Calculated properties

neutral complex [WF<sub>4</sub>(H<sub>2</sub>O)<sub>2</sub>] in water, octahedral structure, 2S + 1 = 3 by B3LYP-D4/C-PCM with 12 explicit outer waters => average tungsten–fluorine bond length 1.959 Å, average W–O distance to the coordinated water molecules 2.134 Å, H-bond count with outer waters (solute as donor) 4, number of hydrogen bonds accepted from outer-sphere water molecules 2